Computed values

An ultrathin sheet of GeAsSe was studied in r2SCAN, where its electron affinity equals 3.72 eV.